Computed values

According to r2SCAN ΔSCF, an O atom (neighbours Ga at 1.86 Å (which has 5 O), Zn at 1.94 Å (4 O), In at 2.13 Å (5 O); 2.62 Å from the defect) at an O vacancy (charge 0; the missing O was bonded to 2 Ga and 1 Zn; nearest metals Zn at 1.6 Å, Ga at 1.8 Å, Ga at 1.8 Å, Zn at 3.2 Å and In at 3.4 Å) in amorphous InGaZnO4 (cooled at 270 K/ps) (remark: not checked against measurements; a learned potential made the glass) has an O 1s core-level binding energy shift relative to the O average in the defect-free film of 0.05 eV.